Zr5Sn3Se (P63/mcm, no. 193), r2SCAN-optimized geometry by r2SCAN + Boltzmann transport with a constant mean free path (remark: not checked against measurements) -> relative resistivity change in a transverse magnetic field (orbital effect, averaged over three axes, B times mean free path of 100 T nm) 2.7 %, relative resistivity change in a transverse magnetic field (orbital effect, averaged over three axes, B times mean free path of 1000 T nm) 68 %, longitudinal orbital MR (three-axis average, field × mean free path = 100 T nm) 1.2 %, longitudinal orbital MR (three-axis average, field × mean free path = 1000 T nm) 26 %
WC-type NbN (P-6m2), r2SCAN structure by LAK + Boltzmann transport with a constant mean free path (remark: not checked against measurements) -> relative resistivity change in a transverse magnetic field (orbital effect, averaged over three axes, B times mean free path of 100 T nm) 1.4 %, relative resistivity change in a transverse magnetic field (orbital effect, averaged over three axes, B times mean free path of 1000 T nm) 110 %, longitudinal orbital MR (three-axis average, field × mean free path = 100 T nm) 0.034 %, longitudinal orbital MR (three-axis average, field × mean free path = 1000 T nm) 0.81 %
TaMo2B2 (P4/mbm), r2SCAN structure by r2SCAN + SOC + Boltzmann transport with a constant mean free path (remark: not checked against measurements) -> relative resistivity change in a transverse magnetic field (orbital effect, averaged over three axes, B times mean free path of 100 T nm) 1.7 %, relative resistivity change in a transverse magnetic field (orbital effect, averaged over three axes, B times mean free path of 1000 T nm) 34 %, longitudinal orbital MR (three-axis average, field × mean free path = 100 T nm) 0.47 %, longitudinal orbital MR (three-axis average, field × mean free path = 1000 T nm) 9.2 %
Nb4AlC3 (P63/mmc), r2SCAN structure by PBEsol + Boltzmann transport with a constant mean free path (remark: not checked against measurements) -> relative resistivity change in a transverse magnetic field (orbital effect, averaged over three axes, B times mean free path of 100 T nm) 1.6 %, relative resistivity change in a transverse magnetic field (orbital effect, averaged over three axes, B times mean free path of 1000 T nm) 45 %, longitudinal orbital MR (three-axis average, field × mean free path = 100 T nm) 0.72 %, longitudinal orbital MR (three-axis average, field × mean free path = 1000 T nm) 9.1 %
tetragonal TaNi3, r2SCAN-optimized geometry by r2SCAN + Boltzmann transport with a constant mean free path (remark: not checked against measurements) -> relative resistivity change in a transverse magnetic field (orbital effect, averaged over three axes, B times mean free path of 100 T nm) 0.17 %, relative resistivity change in a transverse magnetic field (orbital effect, averaged over three axes, B times mean free path of 1000 T nm) 11 %, longitudinal orbital MR (three-axis average, field × mean free path = 100 T nm) 0.16 %, longitudinal orbital MR (three-axis average, field × mean free path = 1000 T nm) 11 %
Hf3Nb2Ga3 (P63/mcm, no. 193), r2SCAN-optimized geometry by LAK + Boltzmann transport with a constant mean free path (remark: not checked against measurements) -> relative resistivity change in a transverse magnetic field (orbital effect, averaged over three axes, B times mean free path of 100 T nm) 3.1 %, relative resistivity change in a transverse magnetic field (orbital effect, averaged over three axes, B times mean free path of 1000 T nm) 62 %, longitudinal orbital MR (three-axis average, field × mean free path = 100 T nm) 1.5 %, longitudinal orbital MR (three-axis average, field × mean free path = 1000 T nm) 23 %
NiAsSe (P213), r2SCAN structure by HSE06 + Boltzmann transport with a constant mean free path (remark: not checked against measurements) -> relative resistivity change in a transverse magnetic field (orbital effect, averaged over three axes, B times mean free path of 100 T nm) 1.0 %, relative resistivity change in a transverse magnetic field (orbital effect, averaged over three axes, B times mean free path of 1000 T nm) 40 %, longitudinal orbital MR (three-axis average, field × mean free path = 100 T nm) 0.66 %, longitudinal orbital MR (three-axis average, field × mean free path = 1000 T nm) 27 %
LuNi (Pnma, no. 62), r2SCAN-relaxed structure, b < c < a by PBEsol + Boltzmann transport with a constant mean free path (remark: not checked against measurements) -> relative resistivity change in a transverse magnetic field (orbital effect, averaged over three axes, B times mean free path of 100 T nm) 1.0 %, relative resistivity change in a transverse magnetic field (orbital effect, averaged over three axes, B times mean free path of 1000 T nm) 32 %, longitudinal orbital MR (three-axis average, field × mean free path = 100 T nm) 0.74 %, longitudinal orbital MR (three-axis average, field × mean free path = 1000 T nm) 19 %
SrRu2Ge2 (I4/mmm), r2SCAN structure by r2SCAN + Boltzmann transport with a constant mean free path (remark: not checked against measurements) -> relative resistivity change in a transverse magnetic field (orbital effect, averaged over three axes, B times mean free path of 100 T nm) 1.2 %, relative resistivity change in a transverse magnetic field (orbital effect, averaged over three axes, B times mean free path of 1000 T nm) 36 %, longitudinal orbital MR (three-axis average, field × mean free path = 100 T nm) 0.16 %, longitudinal orbital MR (three-axis average, field × mean free path = 1000 T nm) 4.5 %
LuRe2 (P63/mmc, no. 194), r2SCAN-optimized geometry by LAK + Boltzmann transport with a constant mean free path (remark: not checked against measurements) -> relative resistivity change in a transverse magnetic field (orbital effect, averaged over three axes, B times mean free path of 100 T nm) 1.7 %, relative resistivity change in a transverse magnetic field (orbital effect, averaged over three axes, B times mean free path of 1000 T nm) 44 %, longitudinal orbital MR (three-axis average, field × mean free path = 100 T nm) 0.64 %, longitudinal orbital MR (three-axis average, field × mean free path = 1000 T nm) 10 %
Ti5Ge3 (P63/mcm, no. 193), r2SCAN-optimized geometry by r2SCAN + SOC + Boltzmann transport with a constant mean free path (remark: not checked against measurements) -> relative resistivity change in a transverse magnetic field (orbital effect, averaged over three axes, B times mean free path of 100 T nm) 1.4 %, relative resistivity change in a transverse magnetic field (orbital effect, averaged over three axes, B times mean free path of 1000 T nm) 36 %, longitudinal orbital MR (three-axis average, field × mean free path = 100 T nm) 0.43 %, longitudinal orbital MR (three-axis average, field × mean free path = 1000 T nm) 9.7 %
Cu3Au-type NaPb3, r2SCAN-optimized geometry by LAK + Boltzmann transport with a constant mean free path (remark: not checked against measurements) -> relative resistivity change in a transverse magnetic field (orbital effect, averaged over three axes, B times mean free path of 100 T nm) 2.2 %, relative resistivity change in a transverse magnetic field (orbital effect, averaged over three axes, B times mean free path of 1000 T nm) 42 %, longitudinal orbital MR (three-axis average, field × mean free path = 100 T nm) 1.0 %, longitudinal orbital MR (three-axis average, field × mean free path = 1000 T nm) 19 %
SrSn (Cmcm, no. 63), r2SCAN-relaxed structure, c < a < b by HSE06 + Boltzmann transport with a constant mean free path (remark: not checked against measurements) -> relative resistivity change in a transverse magnetic field (orbital effect, averaged over three axes, B times mean free path of 100 T nm) 1.0 %, relative resistivity change in a transverse magnetic field (orbital effect, averaged over three axes, B times mean free path of 1000 T nm) 41 %, longitudinal orbital MR (three-axis average, field × mean free path = 100 T nm) 0.37 %, longitudinal orbital MR (three-axis average, field × mean free path = 1000 T nm) 7.7 %
Y3Rh2Si3 (Cmcm, no. 63), r²SCAN geometry, a < b < c setting by r2SCAN + Boltzmann transport with a constant mean free path (remark: not checked against measurements) -> relative resistivity change in a transverse magnetic field (orbital effect, averaged over three axes, B times mean free path of 100 T nm) 2.1 %, relative resistivity change in a transverse magnetic field (orbital effect, averaged over three axes, B times mean free path of 1000 T nm) 50 %, longitudinal orbital MR (three-axis average, field × mean free path = 100 T nm) 0.83 %, longitudinal orbital MR (three-axis average, field × mean free path = 1000 T nm) 11 %
indium monobismuthide (InBi) (P4/nmm, no. 129), r2SCAN-optimized geometry by PBEsol + Boltzmann transport with a constant mean free path (remark: not checked against measurements; without dispersion, so weakly bound layers or chains may lie too far apart) -> relative resistivity change in a transverse magnetic field (orbital effect, averaged over three axes, B times mean free path of 100 T nm) 4.6 %, relative resistivity change in a transverse magnetic field (orbital effect, averaged over three axes, B times mean free path of 1000 T nm) 130 %, longitudinal orbital MR (three-axis average, field × mean free path = 100 T nm) 2.3 %, longitudinal orbital MR (three-axis average, field × mean free path = 1000 T nm) 31 %
CaCu5-type SrCu5, r2SCAN-optimized geometry by r2SCAN + Boltzmann transport with a constant mean free path (remark: not checked against measurements) -> relative resistivity change in a transverse magnetic field (orbital effect, averaged over three axes, B times mean free path of 100 T nm) 2.7 %, relative resistivity change in a transverse magnetic field (orbital effect, averaged over three axes, B times mean free path of 1000 T nm) 55 %, longitudinal orbital MR (three-axis average, field × mean free path = 100 T nm) 1.3 %, longitudinal orbital MR (three-axis average, field × mean free path = 1000 T nm) 22 %
Pt5AlP (P4/mmm), r2SCAN structure by r2SCAN + Boltzmann transport with a constant mean free path (remark: not checked against measurements) -> relative resistivity change in a transverse magnetic field (orbital effect, averaged over three axes, B times mean free path of 100 T nm) 1.4 %, relative resistivity change in a transverse magnetic field (orbital effect, averaged over three axes, B times mean free path of 1000 T nm) 45 %, longitudinal orbital MR (three-axis average, field × mean free path = 100 T nm) 0.38 %, longitudinal orbital MR (three-axis average, field × mean free path = 1000 T nm) 10 %
pyrite-type palladium diantimonide, r2SCAN-optimized geometry by LAK + Boltzmann transport with a constant mean free path (remark: not checked against measurements) -> relative resistivity change in a transverse magnetic field (orbital effect, averaged over three axes, B times mean free path of 100 T nm) 3.7 %, relative resistivity change in a transverse magnetic field (orbital effect, averaged over three axes, B times mean free path of 1000 T nm) 120 %, longitudinal orbital MR (three-axis average, field × mean free path = 100 T nm) 0.93 %, longitudinal orbital MR (three-axis average, field × mean free path = 1000 T nm) 10 %
L21 ScPt2In, r2SCAN-optimized geometry by r2SCAN + SOC + Boltzmann transport with a constant mean free path (remark: not checked against measurements; the lattice has imaginary phonons at 295 K in one or more functionals) -> relative resistivity change in a transverse magnetic field (orbital effect, averaged over three axes, B times mean free path of 100 T nm) 0.94 %, relative resistivity change in a transverse magnetic field (orbital effect, averaged over three axes, B times mean free path of 1000 T nm) 30 %, longitudinal orbital MR (three-axis average, field × mean free path = 100 T nm) 0.34 %, longitudinal orbital MR (three-axis average, field × mean free path = 1000 T nm) 9.6 %
LaOs4B4 (P42/n), r2SCAN structure by r2SCAN + SOC + Boltzmann transport with a constant mean free path (remark: not checked against measurements) -> relative resistivity change in a transverse magnetic field (orbital effect, averaged over three axes, B times mean free path of 100 T nm) 1.8 %, relative resistivity change in a transverse magnetic field (orbital effect, averaged over three axes, B times mean free path of 1000 T nm) 57 %, longitudinal orbital MR (three-axis average, field × mean free path = 100 T nm) 0.87 %, longitudinal orbital MR (three-axis average, field × mean free path = 1000 T nm) 21 %
Hf5CuPb3 (P63/mcm, no. 193), r2SCAN-optimized geometry by LAK + Boltzmann transport with a constant mean free path (remark: not checked against measurements) -> relative resistivity change in a transverse magnetic field (orbital effect, averaged over three axes, B times mean free path of 100 T nm) 3.9 %, relative resistivity change in a transverse magnetic field (orbital effect, averaged over three axes, B times mean free path of 1000 T nm) 66 %, longitudinal orbital MR (three-axis average, field × mean free path = 100 T nm) 2.2 %, longitudinal orbital MR (three-axis average, field × mean free path = 1000 T nm) 28 %
lanthanum tritelluride (LaTe3) (Cmcm, no. 63), structure optimized with r2SCAN, axes chosen so that b > c > a by PBEsol + Boltzmann transport with a constant mean free path (remark: not checked against measurements; without dispersion, so weakly bound layers or chains may lie too far apart) -> relative resistivity change in a transverse magnetic field (orbital effect, averaged over three axes, B times mean free path of 100 T nm) 1.8 %, relative resistivity change in a transverse magnetic field (orbital effect, averaged over three axes, B times mean free path of 1000 T nm) 92 %, longitudinal orbital MR (three-axis average, field × mean free path = 100 T nm) 0.63 %, longitudinal orbital MR (three-axis average, field × mean free path = 1000 T nm) 14 %
Y5Ru2 (C2/c, no. 15), r2SCAN-relaxed structure, b < c < a by HSE06 + Boltzmann transport with a constant mean free path (remark: not checked against measurements) -> relative resistivity change in a transverse magnetic field (orbital effect, averaged over three axes, B times mean free path of 100 T nm) 5.2 %, relative resistivity change in a transverse magnetic field (orbital effect, averaged over three axes, B times mean free path of 1000 T nm) 110 %, longitudinal orbital MR (three-axis average, field × mean free path = 100 T nm) 2.7 %, longitudinal orbital MR (three-axis average, field × mean free path = 1000 T nm) 45 %
RbAu3Ga2 (Pnma, no. 62), r2SCAN-relaxed structure, b < c < a by LAK + Boltzmann transport with a constant mean free path (remark: not checked against measurements) -> relative resistivity change in a transverse magnetic field (orbital effect, averaged over three axes, B times mean free path of 100 T nm) 3.1 %, relative resistivity change in a transverse magnetic field (orbital effect, averaged over three axes, B times mean free path of 1000 T nm) 67 %, longitudinal orbital MR (three-axis average, field × mean free path = 100 T nm) 1.9 %, longitudinal orbital MR (three-axis average, field × mean free path = 1000 T nm) 27 %